First-principles data

| Compound | Space group | Case | Functional | Remark | Defect formation energy [eV] |
|---|---|---|---|---|---|
| CoPdZn₆ | P4/mmm, tetragonal | neutral missing Pd atom (V_Pd), supercell size: 32 atoms, reference: pure elements | DFT-PBEsol | - | 1.68 |
| Ag₁₁CuSbSn₃ | Pmm2, orthorhombic | neutral missing Ag atom (V_Ag) (site 6 of 6), supercell size: 32 atoms, reference: pure elements | DFT (LDA) | doubtful: it includes the strain energy of another functional's geometry | 0.92 |
| B₆NbTa₂ | P3̄1m, trigonal | neutral missing B atom (V_B), supercell size: 27 atoms, reference: pure elements | DFT-r2SCAN | - | -0.20 |
| ZrSHCl | R3m | neutral S vacancy, 28-atom cell, from the pure elements | SG4 | doubtful: it includes the strain energy of another functional's geometry | 3.24 |
| BiSb₅Te₉ | P3m1, trigonal | neutral missing Te atom (V_Te) (site 9 of 9), supercell size: 45 atoms, reference: pure elements | HSE06+D3(BJ) | doubtful: it includes the strain energy of another functional's geometry | 2.13 |
| BiLa₂Te | I4₁/amd, tetragonal | neutral interstitial La (Laᵢ), supercell size: 32 atoms, reference: pure elements | DFT-HSE06 | doubtful: it includes the strain energy of another functional's geometry | 4.07 |
| CuPd₁₂Sb₃ | P4/mmm, tetragonal | neutral missing Pd atom (V_Pd) (site 1 of 5), supercell size: 32 atoms, reference: pure elements | r²SCAN+SOC | doubtful: it includes the strain energy of another functional's geometry | 1.31 |
| SrIr2Si2 | I4/mmm | neutral N interstitial, 25-atom cell, from the pure elements | optB88-vdW | doubtful: it includes the strain energy of another functional's geometry | -1.88 |
| La2Pd2Bi | P4/mbm | neutral La vacancy, 30-atom cell, from the pure elements | DFT-PBEsol | - | 3.44 |
| Ba5Pd2Bi | Fmmm | neutral Pd interstitial, 32-atom cell, from the pure elements | r²SCAN+SOC | doubtful: it includes the strain energy of another functional's geometry | -0.12 |
| Pd₅Si | Cmcm, orthorhombic | neutral missing Pd atom (V_Pd) (next to 11 Pd and 1 Si), in the silicon-rich limit, using a cell of 36 atoms | TM | doubtful: it includes the strain energy of another functional's geometry | 0.92 |
| O₉Sc₂Y₄ | C2/m, monoclinic | neutral missing O atom (V_O) (next to 3 Sc and 1 Y), supercell size: 30 atoms, reference: pure elements | DFT (LDA) | doubtful: it includes the strain energy of another functional's geometry | 6.89 |
| Br₂CsTl | R3̄m, rhombohedral | neutral interstitial Tl (Tlᵢ), supercell size: 28 atoms, reference: pure elements | DFT-HSE06 | doubtful: it includes the strain energy of another functional's geometry | 1.67 |
| Pb₆Se₇Sn₂Te | Pm, monoclinic | neutral Sn antisite on the Pb site (Sn_Pb) (site 3 of 6), supercell size: 32 atoms, reference: pure elements | DFT-HSE06 | doubtful: it includes the strain energy of another functional's geometry | 0.40 |
| MgS₄ScTi | Imma, orthorhombic | neutral Sc antisite on the Mg site (Sc_Mg), supercell size: 28 atoms, reference: pure elements | BEEF-vdW | doubtful: it includes the strain energy of another functional's geometry | -0.49 |
| AsHfSbZr | P6₃mc, hexagonal | neutral Sb antisite on the As site (Sb_As), supercell size: 32 atoms, reference: pure elements | PET-MAD-S 1.6 (machine-learned potential) | - | 1.60 |